{"compound": "α-cristobalite SiO2(101) with 4.9 single silanols per nm²", "system": "Ga atom (in C2H6Ga; bonded to H and C, and to 2 O of the surface) of the adsorbed product of the step O-GaEt2* → O-GaHEt* + CH2=CH2 (earlier: GaEt3 binds at O-H and loses Et as C2H6), coverage 0.61 per nm²", "method": "r2SCAN ΔSCF on r2SCAN+rVV10 geometries", "remark": "its lab check passed, but had no case like this; its calibration, in a metal, may not carry over; the product may have lower forms", "core-level Ga 2p3/2 binding energy (from the vacuum level of the adsorbate-free surface, calibrated to one measured line) [eV]": 1123.23}
{"compound": "elementary step MoF₆* → MoF₅* + F* on the Si termination of Mo₃Si(110) at 14.8 nm⁻² H precoverage", "system": "cell cross-section 1.35 nm^2", "method": "harmonic transition-state theory on rev-vdW-DF2", "remark": "this method missed its lab check on clean surfaces' barriers; any barrier to entering the layer is left out; may be too fast, as any rise to the separated fragments isn't counted", "log10 of the reaction probability per collision from the gas (300 °C, if the layer doesn't block it)": 0.0}
{"compound": "F on O's site in amorphous In2O3", "system": "at an O site originally bonded to In at 2.12 Å, In at 2.15 Å, In at 2.17 Å, In at 2.47 Å", "method": "DD-PBE0", "remark": "a learned potential made the glass; not checked against measurements; one site in one model; includes a lasting rearrangement of the glass", "Fermi level, counted upwards from the conduction band minimum, at which the ion takes two electrons and parts into a neutral O vacancy and a distant ion (charge +1) [eV]": 0.54}
{"compound": "InGaZnO4", "space_group": "P2/m", "system": "Rh on Ga's site, Ga and Zn ordered in rows, charge -1, spin 1/2, about Cs symmetry, nucleus: Rh with 5 O at 2.07 to 2.25 Å, part of the defect and with the most spin", "method": "DD-PBE0 on HSE06 geometries", "net spin on the atom (in its Voronoi cell) [electrons]": 0.811}
{"compound": "cadmoselite (CdSe)", "system": "Ni_Cd center", "method": "r2SCAN+rVV10 with HSE06 band edges", "remark": "such peaks were too low in GaN; this method missed its lab check on levels", "emission peak if radiative (electron capture at charge +1) [eV]": 1.10}
{"compound": "In-P bond breaking by acid hydrolysis (H₃O⁺, aqueous) in the In(OH)₂(H₂O)-PH₂ cluster model of InP", "system": "hydrolysis reaction, 3 additional explicit waters, etchant concentration 1 mol/L", "method": "LC-ωPBE-D3(BJ)/SMD//B3LYP-D4", "remark": "this method missed its lab check; includes the metal's uptake of water; the metal may hold too few waters", "Gibbs energy of the first transition state relative to the separated reactants (3 H transfers, 25 °C) [kJ/mol]": 39.6, "Gibbs energy of the intermediate relative to the separated reactants (with the bond whole and no new group other than water on the metal, 25 °C) [kJ/mol]": -15.7, "Gibbs energy of the product complex relative to the separated reactants (25 °C) [kJ/mol]": -13.0}
{"compound": "Al:Hf₀.₅Zr₀.₅O₂ in the antipolar Pbca phase, 12.5 cation% Al, with compensating V_O on 3.12% of O sites", "system": "Hf₁₄Zr₁₄Al₄O₆₂ SQS supercell, one configuration, matched to the polar phase's (111) plane at -2% biaxial strain, own lowest-energy orientation", "method": "DFT-PBEsol", "remark": "not checked against measurements; the monoclinic phase is strongly distorted", "energy relative to the monoclinic film [meV per formula unit]": 17.7}
{"compound": "hydroxylated m-HfO₂(-111) with 2.3 terminal OH, 2.3 bridging OH and 2.3 H₂O per nm²", "system": "Cl atom (no bond to the surface; accepting 3 H bonds from O) of reacted SiCl4 (split into Cl3Si (on Hf and O) and Cl (with no bond to the surface)), adsorbed at a surface density of 0.76 × 10¹⁴ per cm²", "method": "PBEsol ΔSCF on r2SCAN+rVV10 geometries", "remark": "its lab check passed, but had no case like this; other products may be lower", "core-level Cl 2p3/2 binding energy (from the vacuum level of the adsorbate-free surface, calibrated to one measured line) [eV]": 202.36}
{"compound": "amorphous oxide with a metal composition of In:Ga:Zn = 1:1:4", "system": "O atom (bonded to 1 In and 3 Zn at 1.95 to 2.29 Å), quenched sample no. 5, free of defects", "method": "HSE06 on r2SCAN geometries", "remark": "such values missed their lab check; a learned potential made the glass", "quadrupole coupling C_Q of ¹⁷O [MHz]": -2.74}
{"compound": "α-Al₂O₃", "space_group": "#167", "system": "Pt_Al center, net spin moment: 0 μB for charge +1, 1 μB for charge 0", "method": "HSE06 + one-dimensional multiphonon theory", "remark": "such values missed their lab check badly, and real capture can be far faster", "direct multiphonon capture cross-section at 300 K (hole capture at charge 0) [cm²]": 2e-24, "direct multiphonon capture cross-section at 450 K (hole capture at charge 0) [cm²]": 9.9e-24, "direct multiphonon capture coefficient at 300 K (hole capture at charge 0) [cm³/s]": 1.6e-17, "activation energy of the capture cross-section near 300 K (hole capture at charge 0) [eV]": 0.07}
{"compound": "Ru₂Al₃", "space_group": "#139", "system": "chemical (antisite) disorder, chemical long-range order 0.90 (1 ordered, 0 random), started with aligned moments, static atoms, averaged over all directions", "method": "LDA + Kubo-Greenwood on PBEsol geometries", "remark": "not checked against measurements; relaxed without spin", "residual resistivity of one spin channel alone (spin parallel to the starting moments) [μΩ cm]": 400, "residual resistivity of one spin channel alone (spin antiparallel to the starting moments) [μΩ cm]": 410}
{"compound": "gaseous Sc(SH)3", "system": "name: tris(sulfanyl)scandium", "method": "binary-encounter-Bethe (BEB) theory on G0W0 levels//ωB97X-D3(BJ)", "remark": "not checked against measurements", "total electron-impact ionization cross section at 100 eV [Å²]": 15.5, "total electron-impact ionization cross section at 200 eV [Å²]": 11.6, "total electron-impact ionization cross section at 500 eV [Å²]": 6.53, "total electron-impact ionization cross section at 1000 eV [Å²]": 3.89}